crystal	symmetry	functional	result	measured
NiAs-type MnSe	-	HSE06+D3	site magnetic moment (max.) 4.40 μ_B; magnetisation μ0M 0.00 T; energetic preference for ferromagnetism over the lowest-lying alternative ordering -161 meV per magnetic atom	-
LiInP2Se6	P-31c	r2SCAN+rVV10 with independent particles and HSE06's gap	electronic contribution to the relative permittivity at the independent-particle level 7.28; polarization anisotropy of the absorption onset 0.33 eV; theoretical maximum solar cell efficiency for a film 500 nm thick 9.1 %; absorption coefficient at 589 nm 0.00 per μm	-
Br₃InPb	No. 161	r²SCAN	electron density-of-states effective mass 3.155 m0; effective electron mass mn* in the direction of lowest mass 0.822 m0; heaviest principal electron mass 1.259 m0; energy of the next band above the CBM at the same k-point, relative to the CBM 0.13 eV; hole DOS mass 2.512 m0; mh* along the lightest direction 1.669 m0	-
PtCu4Zn2	Immm	r²SCAN	ΔEf -0.20 eV per atom	-
Br₃Rh	No. 12	r2SCAN+rVV10	volumetric mass density 5.50 g/cm3; E_compound − E_competing phases -563 meV/atom; E_coh per atom 3.13 eV per atom	density = 5.56 g/cm³ (monoclinic)
KO₈ScW₂	No. 164	r2SCAN, of the electrons alone, at long wavelengths	real part of the refractive index 1.730; double refraction 0.052	-
KPSr	No. 62	r²SCAN	net magnetization 0.00 μB/atom	-
Ag₂BaP₂	No. 139	r²SCAN	ΔEf -0.54 eV per atom	-
CN₂Zn	No. 119	r²SCAN	volumetric mass density 3.37 g/cm3; E_compound − E_competing phases 5 meV/atom; E_coh per atom 4.81 eV per atom	-
H₆NaPbRh	No. 216	DD-r2SCANH with spin-orbit coupling	smallest vertical gap relative to the band gap Eg, both from DD-r2SCANH 0.31 eV	-
ZrBeB	P-6m2	r²SCAN	V/N 11.8 Å³ per atom	-
LiLa2Mg3	P63/mmc	anisotropic Eliashberg theory in PBEsol	critical temperature within the anisotropic Migdal–Eliashberg formalism 4.6 K	-
AsNiSc	No. 189	r2SCAN+rVV10	ΔEf -1.07 eV per atom	-
C₂ScTc	No. 194	r²SCAN	volumetric mass density 6.50 g/cm3; E_coh per atom 6.80 eV per atom; electronic DOS g(EF) 0.083 per eV per atom	-
AlKNi₂O₆	No. 162	PBEsol	ΔEf -1.58 eV per atom	-
GaLa₂Y	No. 123	r2SCAN+rVV10	net magnetization 0.00 μB/atom	-
LiO₂Ta	No. 194	r²SCAN	V/N 9.7 Å³ per atom	-
DyO₆Pb₂Ta	No. 146	PBEsol, at 0 K, by one route	spontaneous polarisation 57.8 μC cm⁻²	-
I₂Pb	No. 62	r2SCAN+rVV10	CBM effective mass 0.47 m0	-
Br₂Ge	No. 164	r²SCAN	electronic dielectric constant 5.61	-
MoTa₂W	No. 225	phonons alone in r2SCAN, at 300 K	electron λ_mfp (300 K, r2SCAN) 11.9 nm	-
I₂O₁₂Zn₅	No. 148	r²SCAN	E_compound − E_competing phases 7 meV/atom	-
Sn3SeS2	P3	r2SCAN, of the electrons alone, at long wavelengths	real part of the refractive index 3.074; double refraction 0.009	-
BaIrGaGe2	Imm2	r²SCAN	net magnetization 0.00 μB/atom	-